gaseous PhEt, name: ethylbenzene by ωB97M-V without VV10//ωB97X-D3(BJ) -> μ 0.40 D, static electronic polarizability (α_xx + α_yy + α_zz)/3 14.2 Å^3
a-SiO2 surface at a coverage of 4.1 Si-CH3 nm⁻², etch step (*O)2Si(CH3)2 + HF(g) → (*O)SiF(CH3)2 + *OH (HF breaking the Si-O back bond), at the Si atom initially bonded to two O (1.64, 1.65 Å) and two C (1.84, 1.85 Å), 1.65 Å bond cleaved, 1.45 nm² surface cell by HSE06-D3(BJ)//r2SCAN+rVV10 with a CCSD(T) cluster correction (remark: r2SCAN+rVV10 missed its lab check on barriers; may include the release of crowding strain; one patch of a glass that a learned potential made; one site of one small amorphous model) -> activation energy from the adsorbed state 1.53 eV, TS energy relative to isolated reactants 1.16 eV, reverse activation barrier 1.38 eV
an isolated pair of neutral Sr and Xe atoms, lowest electronic state found, relative to the separate atoms by scalar-relativistic Hartree-Fock (remark: not checked against measurements) -> interaction energy at a separation of 0.35 Å 8103.7 eV, interaction energy at a separation of 0.4 Å 5563.5 eV, interaction energy at a separation of 0.45 Å 3976.1 eV, interaction energy at a separation of 0.5 Å 2953.2 eV, interaction energy at a separation of 0.6 Å 1731.0 eV, interaction energy at a separation of 0.7 Å 1036.7 eV
adsorbate-free α-Al2O3(0001), ordered monolayer of the carboxylic acid C13H23F3O2 (R-COOH → RCOO* + H*, R = 12,12,12-trifluorododecyl, H* on a surface anion), Γ = 3.41 molecules nm⁻², 2/cell by r2SCAN+rVV10 on rev-vdW-DF2 geometries (remark: this kind of calculation missed its lab check; such changes were mostly too negative) -> ΔWF upon coating (vacuum-level offset, band bending not included) 0.49 eV
clean TiN(100) surface, reaction hexyne → C6H10* (in which its C bonds to the surface's N; hexyne = 3-hexyne), 10 Pa gas pressure, 1.16 nm² cell by transition-state theory on rev-vdW-DF2//r2SCAN+rVV10 (remark: this method missed its lab check on sticking probabilities; the product can fall back, so it assumes a further step that takes 1 s; with estimated vibrations) -> log10 of the net rate per site in s⁻¹ at 150 °C, ignoring competing reactions -4.6, log10 of the net rate per site in s⁻¹ at 250 °C, ignoring competing reactions -6.3, log10 of the net rate per site in s⁻¹ at 350 °C, ignoring competing reactions -7.4, log10 of the net rate per site in s⁻¹ at 450 °C, ignoring competing reactions -8.1
the gas-phase reaction ZnCl(SMe) → ZnCl + SMe by a collision-limit estimate on ωB97M(2)//PBE0-D3(BJ) (remark: not checked against measurements) -> log10 of an upper bound on the high-pressure rate constant in s⁻¹ at 200 °C -17.8, log10 of an upper bound on the high-pressure rate constant in s⁻¹ at 300 °C -11.6, log10 of an upper bound on the high-pressure rate constant in s⁻¹ at 400 °C -7.3
amorphous mixed oxide of indium, gallium and zinc in the atomic proportions 10:1:1, O atom (bonded to 3 In and 1 Zn; 3.31 Å from the defect) at an O vacancy (charge +2; the missing O was bonded to 4 In; nearest metals In at 2.1 Å, In at 2.4 Å, In at 2.6 Å, In at 2.6 Å and Zn at 3.4 Å) by LAK on r2SCAN geometries (remark: such values missed their lab check; a learned potential made the glass) -> ¹⁷O quadrupole coupling C_Q (eQV_zz/h) 2.00 MHz
amorphous In-Ga-Zn oxide (In:Ga:Zn = 1:1:2), Ga atom (neighbours O at 1.81, 1.83 and 1.84 Å; H at 1.65 Å; nearest metal Zn at 2.91 Å; 1.65 Å from the defect) at an O vacancy holding one H (charge -1; as H on metal; the missing O was bonded to 1 In, 1 Ga and 2 Zn; nearest metals Zn at 2.0 Å, Ga at 2.0 Å, In at 2.1 Å, Zn at 2.3 Å and Zn at 3.4 Å) by HSE06 ΔSCF on r2SCAN geometries (remark: not checked against measurements; a learned potential made the glass; it may ionize in a larger cell; metals trap two of the electrons, and in HSE06 such forms are almost never as stable as charge +1; without the cell's charged background, about 0.2 eV higher per unit of positive charge) -> Ga 2p XPS binding energy shift vs. the mean over Ga atoms in the defect-free film -0.22 eV